According to DD-PBE0 on HSE06 geometries, a La–Hf defect pair (La_Zr–Hf_Zr) in monoclinic ZrO2 (charge 0, spin 1/2, about C1 symmetry, nucleus: Zr with 7 O at 2.03 to 2.33 Å, 3.9 Å from the atom with the most spin) (remark: a lower, rearranged state exists) has a C_Q(⁹¹Zr) of 22.9 MHz and a site spin magnetisation (Voronoi-cell integration) of 0.004 electrons.